DFT results

At the r2SCAN with semicore states level, an O atom (bonded to 1 In, 1 Ga and 1 Zn at 1.86 to 2.22 Å) in InGaZnO4 (amorphous, quench rate = 270 K/ps) (defect-free, melt-quenched sample 7) (remark: such values missed their lab check; a learned potential made the glass) shows a quadrupole coupling C_Q of ¹⁷O of 3.93 MHz.